{"formula": "wurtzite AlN", "sg": "P63mc", "case": "Ga on Al's site next to Y on Al's site, charge +1, spin 1/2, about C1 symmetry, nucleus: N with 4 Al at 1.85 to 1.91 Å, 2.79 Å from the atom with the most spin", "xc": "HSE06", "¹⁴N HFC principal value A_ii (lowest in magnitude) [MHz]": -0.89, "nitrogen-14 hyperfine interaction tensor eigenvalue with the middle absolute value [MHz]": -0.91, "¹⁴N HFC tensor principal value of greatest magnitude [MHz]": 10.4, "part of the ¹⁴N hyperfine constant a_iso due to core-electron spin polarization [MHz]": -3.64}